A freestanding sheet of SnSSe in C2/m (1-layer) was studied in mTASK, where its valence band maximum below the vacuum level equals 6.5 eV. Within LAK, a neutral Ti-on-Bi antisite in Ti4BiN2S in P-6m2 (32-atom cell, from the pure elements) (remark: doubtful: it includes the strain energy of another functional's geometry) is found to have a defect formation energy of -0.8 eV.